Formula, Symmetry, Theory, Remark, Mixing energy relative to HfSiO₄ and GeSiO₄ in the P21 structure [meV/atom]
HfGeSi2O8, P21, r²SCAN, doubtful: the cell and its end members may not have kept one structure, 5.868